{"formula": "RbLa3Hf4Sb2Te2O24", "sg": "P1, #1", "xc": "DFT (r2SCAN)", "E_form [eV per atom]": -2.73}
{"formula": "KTa4Re2Sb4", "sg": "P4/mmm", "xc": "r2SCAN+rVV10", "E_form [eV per atom]": -0.12}
{"formula": "Mo3Pd25In4", "sg": "Pm-3m, #221", "xc": "DFT (r2SCAN)", "magnetic moment [μ_B/atom]": 0.00}
{"formula": "Mg31Zn8RuO40", "sg": "Cmmm, #65", "case": "interstitial H", "xc": "r2SCAN, against HSE06's band edges", "donor depth below E_c [eV]": 1.16, "deepest defect transition level, from the nearer of the VBM and CBM [eV]": 1.16, "acceptor ionization energy [eV]": 1.87, "E_f(H_i⁺, E_F = E_VBM) [eV]": 1.75}
{"formula": "Na3LiMg(SO4)3", "sg": "Ia-3, #206", "xc": "DFT (r2SCAN)", "ΔE vs. competing phases [meV/atom]": 35}
{"formula": "Mg3Be8Al6Ge2N16", "sg": "P-3m1, #164", "xc": "DFT (r2SCAN)", "E_form [eV per atom]": -1.16}
{"formula": "Cs3CuWSeS4", "sg": "P21/m, #11", "xc": "r2SCAN+rVV10", "shear modulus μ [GPa]": 5, "tensile modulus [GPa]": 13}
{"formula": "Zr6Pd16Ga7", "sg": "Fm-3m, #225", "xc": "DFT (r2SCAN)", "D_calc [g cm⁻³]": 9.69, "ΔE vs. competing phases [meV/atom]": 13, "crystal binding energy relative to isolated atoms [eV per atom]": 4.90, "DOS at the Fermi level [per eV per atom]": 0.57}
{"formula": "Nb4Mn3Fe", "sg": "Im-3m, #229", "case": "(111)-oriented surface", "xc": "DFT (r2SCAN)", "γ_surf [J/m2]": 2.54}
{"formula": "La3Bi5O8I4Cl4", "sg": "Pmm2, #25", "case": "Pb substituting for Bi", "xc": "r2SCAN+rVV10, against HSE06's band edges", "deepest defect transition level, from the nearer of the VBM and CBM [eV]": 0.38, "E_A − E_V of the dopant [eV]": 0.38}
{"formula": "Y2TeO6", "sg": "P321", "xc": "derived from HSE06, and from the study of self-trapping (r2SCAN, with the carrier's self-interaction removed), with any spin-orbit correction", "calculated energy gap, corrected for any spin-orbit coupling, minus the depth of the self-trapped electron state below the CBM [eV]": 2.69}
{"formula": "AcSi2", "sg": "P6/mmm, #191", "xc": "DFT (PBEsol)", "magnetic moment [μ_B/atom]": 0.00}
{"formula": "Ag3Hg", "sg": "P2/m, #10", "xc": "DFT (r2SCAN)", "volume per atom [A^3/atom]": 18.3}
{"formula": "stillwellite-type lanthanum borogermanate", "sg": "P31, #144", "xc": "DFT (r2SCAN)", "D_calc [g cm⁻³]": 5.15, "ΔE vs. competing phases [meV/atom]": -5, "crystal binding energy relative to isolated atoms [eV per atom]": 6.30}
{"formula": "MnFe6Si", "sg": "Pm-3, #200", "case": "(211)-oriented surface", "xc": "RPBE", "remark": "on (211), next to Fe and Mn", "DFT-RPBE N2 dissociation barrier starting from the gas-phase molecule [eV]": 0.41, "RPBE activation energy for N2* dissociation [eV]": 0.64, "transition-state energy E_TS for dissociative adsorption of N2 with the RPBE functional [eV]": 0.41, "E_ads(dissociated N2, adjacent fragments, RPBE) [eV]": -0.96}
{"formula": "GdAg4Cu4In3Ga4Se16", "sg": "P-4, #81", "xc": "HSEsol", "max. atomic moment [Bohr magnetons]": 7.01, "spontaneous magnetization [T]": 0.10}
{"formula": "RbKTa2O6", "sg": "Fm-3m, #225", "xc": "DFT (r2SCAN)", "compression modulus [GPa]": 207}
{"formula": "La8CoNi3", "sg": "Pm, #6", "xc": "r2SCAN+rVV10", "volume per atom [A^3/atom]": 26.2}
{"formula": "SrCuSbS3", "sg": "Pmn21, #31", "xc": "r2SCAN+rVV10", "magnetic moment [μ_B/atom]": 0.00}
{"formula": "AcAl2N3", "sg": "Cmc21, #36", "case": "neutral missing N atom", "xc": "DFT (r2SCAN)", "change in net magnetic moment per vacancy [Bohr magnetons]": 1}
{"formula": "Zr2ON2", "sg": "Ibca", "xc": "hybrid DFT (HSE06)", "E_form [eV per atom]": -2.27}
{"formula": "LiGe2(AsO4)3", "sg": "R-3c", "case": "(10-14) surface", "xc": "band alignment in G0W0 (on r2SCAN's bands)", "IP (G0W0) [eV]": 9.71, "EA (G0W0, most stable surface) [eV]": 4.19}
{"formula": "ZnAl2SiN4", "sg": "Pmn21, #31", "xc": "DD-r2SCANH with spin-orbit coupling", "calculated bandgap [eV]": 6.07}
{"formula": "Li2Ca9PbNi4Si8O32", "sg": "P1, #1", "xc": "hybrid DFT (HSE06)", "calculated smallest direct gap [eV]": 2.65}
{"formula": "ScTi5N3", "sg": "Pmn21", "xc": "DFT (r2SCAN)", "volume per atom [A^3/atom]": 12.8}
{"formula": "Hg2(OH)F3·H2O", "sg": "P21/m, #11", "xc": "r2SCAN+rVV10", "volume per atom [A^3/atom]": 11.5}
{"formula": "BaY2F8", "sg": "C2/m", "case": "(130) surface", "xc": "DFT (r2SCAN)", "γ_surf [J/m2]": 0.64}
{"formula": "KBiO(SO4)", "sg": "P-1, #2", "case": "(10-1)-oriented surface", "xc": "DFT (r2SCAN)", "γ_surf [J/m2]": 0.24}
{"formula": "RbPt2IrSe6", "sg": "C2/m, #12", "xc": "r2SCAN+rVV10", "compression modulus [GPa]": 53}
{"formula": "Ba4Zn2O", "sg": "P4/nmm", "xc": "DFT (r2SCAN)", "shear modulus μ [GPa]": 6, "tensile modulus [GPa]": 16}
{"formula": "Ag4Au2Ga3Al3O12", "sg": "C2/m, #12", "xc": "hybrid DFT (HSE06)", "E_form [eV per atom]": -1.63}
{"formula": "Na4Li3Ag2Mg3Te8", "sg": "P1, #1", "xc": "DFT (r2SCAN)", "E_form [eV per atom]": -0.94}